Computed values

Task: estimate the r2SCAN result for CaCrRuP₂ in I4̄m2, tetragonal.
Answer: plasma frequency 3.51 eV, rms Fermi velocity 5.26 ×10⁵ m/s, resistivity times mean free path 21.6 ×10⁻¹⁶ Ω m², lowest plasma frequency 3.49 eV, highest plasma frequency 3.52 eV and resistivity times mean free path along best axis 21.2 ×10⁻¹⁶ Ω m²

Task: estimate the r2SCAN result for La2Pt3Si in Pmm2.
Answer: plasma frequency 3.44 eV, rms Fermi velocity 4.33 ×10⁵ m/s, resistivity times mean free path 18.9 ×10⁻¹⁶ Ω m², lowest plasma frequency 3.11 eV, highest plasma frequency 3.86 eV and resistivity times mean free path along best axis 15.8 ×10⁻¹⁶ Ω m²

Task: estimate the r2SCAN result for ScRuPtAl in F4̄3m, cubic.
Answer: plasma frequency 2.20 eV, rms Fermi velocity 5.95 ×10⁵ m/s and resistivity times mean free path 62.9 ×10⁻¹⁶ Ω m²

Task: estimate the r2SCAN result for SrAl₃Si in I4mm, tetragonal.
Answer: plasma frequency 5.15 eV, rms Fermi velocity 8.17 ×10⁵ m/s, resistivity times mean free path 16.2 ×10⁻¹⁶ Ω m², lowest plasma frequency 2.99 eV, highest plasma frequency 5.94 eV and resistivity times mean free path along best axis 12.7 ×10⁻¹⁶ Ω m²

Task: estimate the r2SCAN result for CePtZn in Pnma, orthorhombic.
Answer: plasma frequency 3.05 eV, rms Fermi velocity 2.23 ×10⁵ m/s, resistivity times mean free path 15.8 ×10⁻¹⁶ Ω m², lowest plasma frequency 2.19 eV, highest plasma frequency 3.64 eV and resistivity times mean free path along best axis 11.5 ×10⁻¹⁶ Ω m²

Task: estimate the r2SCAN result for Mg₄Ag₃Zn in R3̄m, rhombohedral.
Answer: plasma frequency 7.95 eV, rms Fermi velocity 12.8 ×10⁵ m/s, resistivity times mean free path 10.2 ×10⁻¹⁶ Ω m², lowest plasma frequency 7.69 eV, highest plasma frequency 8.08 eV and resistivity times mean free path along best axis 9.79 ×10⁻¹⁶ Ω m²

Q: What does r2SCAN give for MgCuGa₅ in P4/mmm, tetragonal?
A: The plasma frequency is 8.42 eV, the rms Fermi velocity is 11.8 ×10⁵ m/s, the resistivity times mean free path is 8.64 ×10⁻¹⁶ Ω m², the lowest plasma frequency is 8.32 eV, the highest plasma frequency is 8.48 eV and the resistivity times mean free path along best axis is 8.38 ×10⁻¹⁶ Ω m².

Q: What does r2SCAN give for antiperovskite Nd₃AlC?
A: The plasma frequency is 1.75 eV, the rms Fermi velocity is 3.03 ×10⁵ m/s and the resistivity times mean free path is 51.2 ×10⁻¹⁶ Ω m².

Q: What does r2SCAN give for Pd6SnSb2 in P-62m?
A: The plasma frequency is 4.92 eV, the rms Fermi velocity is 7.24 ×10⁵ m/s, the resistivity times mean free path is 15.9 ×10⁻¹⁶ Ω m², the lowest plasma frequency is 4.36 eV, the highest plasma frequency is 5.17 eV and the resistivity times mean free path along best axis is 14.4 ×10⁻¹⁶ Ω m².

Task: estimate the r2SCAN result for YScInGa in F4̄3m, cubic.
Answer: plasma frequency 3.92 eV, rms Fermi velocity 5.42 ×10⁵ m/s and resistivity times mean free path 20.2 ×10⁻¹⁶ Ω m²

Q: What does r2SCAN+rVV10 give for Ba₂MgAg₃Bi₄ in P4̄m2, tetragonal?
A: The plasma frequency is 3.87 eV, the rms Fermi velocity is 12.3 ×10⁵ m/s, the resistivity times mean free path is 42.8 ×10⁻¹⁶ Ω m², the lowest plasma frequency is 0.44 eV, the highest plasma frequency is 4.72 eV and the resistivity times mean free path along best axis is 28.8 ×10⁻¹⁶ Ω m².

Task: estimate the r2SCAN result for BaPd₅Ag₇ in Imm2, orthorhombic.
Answer: plasma frequency 3.77 eV, rms Fermi velocity 5.60 ×10⁵ m/s, resistivity times mean free path 21.1 ×10⁻¹⁶ Ω m², lowest plasma frequency 3.46 eV, highest plasma frequency 4.10 eV and resistivity times mean free path along best axis 17.3 ×10⁻¹⁶ Ω m²